Computed values

r2SCAN+rVV10 run on PtY₄Te₂S (P2/m, no. 10) finished: spectral reflectance R(λ) at 450 nm = 28 %, spectral reflectance R(λ) at 550 nm = 25 %, spectral reflectance R(λ) at 633 nm = 26 %, spectral reflectance R(λ) at 650 nm = 27 %
r2SCAN run on PtLa₂ (C2/m, no. 12) finished: DOS(E_F) (with SOC) = 0.86 per eV per atom, E_coh (SOC) = 5.14 eV/atom